Task: estimate the r2SCAN result for HoMnFeSi$_{2}$ (holmium manganese iron silicide) (space group Cccm, No. 66).
Answer: density 7.19 g/cm³, energy above competing phases 2 meV/atom and states at Fermi level 0.28 per eV per atom

Task: estimate the r2SCAN+U result for CuFeCrO$_{3}$ (copper iron chromium oxide) (space group P$\bar{1}$, No. 2).
Answer: formation energy -1.63 eV/atom